crystal & method & remark & result \\
\hline
monolayer Sb2Te3 on Ag(110) & r2SCAN+rVV10 & - & rigid work of separation 0.900 J/m2; height of the monolayer above the substrate surface 2.36 Å; contact work function 4.20 eV; vacuum level shift on adding the 2D layer 0.0130 eV \\
orthorhombic Si$_2$N$_2$O(010) on a layered LiNbO$_2$(0001) substrate & r2SCAN+rVV10 & - & interface separation energy 1.09 J/m2; shortest interfacial contact distance 1.96 Å; interface dipole potential step ΔV 2.44 eV \\
fcc Pt(100) on a rock-salt LiF(100) substrate & r2SCAN+rVV10 & - & shortest interfacial contact distance 2.78 Å; interface dipole potential step ΔV 1.29 eV \\
P63mc ZnO(11-20) on C2/m As2Te3(001), fit 2 & r2SCAN+rVV10 with HSE06 band edges & - & valence band lineup (film measured from the substrate) -1.79 eV; conduction band lineup (film measured from the substrate) 0.0709 eV \\
rhombohedral InSe(0001)/rhombohedral RbTmO$_2$(0001) stack & r2SCAN+rVV10 with HSE06 band edges & 4f levels left out & valence band lineup (film measured from the substrate) -0.783 eV; conduction band lineup (film measured from the substrate) -4.78 eV \\
cubic Rb$_2$O(100)/orthorhombic Rb$_2$S$_3$(010) stack & r2SCAN+rVV10 with HSE06 band edges & - & valence band lineup (film measured from the substrate) 0.439 eV; conduction band lineup (film measured from the substrate) 0.790 eV \\
a-Al$_2$O$_3$/Ir$_3$Zr interface & r2SCAN with HSE06 band edges & a learned potential made the glass; doubtful & p-type Schottky barrier 4.02 eV \\
junction between Si$_{1-x}$Ge$_x$ (x = 0.34375) and Si$_{1-x}$Ge$_x$ (x = 0.59375) (substrate: Si$_{0.5}$Ge$_{0.5}$(001)) & HSE06 with spin–orbit coupling & - & conduction band lineup (second layer measured from the first layer) 0.231 eV; valence band lineup (first layer measured from the second layer) -0.192 eV; calculated band gap of the first layer 0.916 eV; calculated band gap of the second layer 0.955 eV \\
a-Al$_2$O$_3$/GaTi interface & r2SCAN with HSE06 band edges & a learned potential made the glass; doubtful & p-type Schottky barrier 4.32 eV \\
monoclinic La$_2$Si$_2$O$_7$(001)/orthorhombic AlO$_2$H(100) stack & r2SCAN+rVV10 with HSE06 band edges & - & valence band lineup (film measured from the substrate) -0.0184 eV; conduction band lineup (film measured from the substrate) -0.921 eV \\
LaPt on amorphous HfO2 & r2SCAN & a learned potential made the glass & work function Φ of the detached electrode 2.63 eV; unrelaxed work of adhesion 2.82 J/m2 \\
cubic SrO(100)/rhombohedral CaCN$_2$(01-12) stack & r2SCAN+rVV10 with HSE06 band edges & - & valence band lineup (film measured from the substrate) -0.523 eV; conduction band lineup (film measured from the substrate) -0.602 eV \\